According to HISS, the (110) surface of Co3CuAl2 (P4mm) (3.9 Å film) has a work function Φ of 4.32 eV.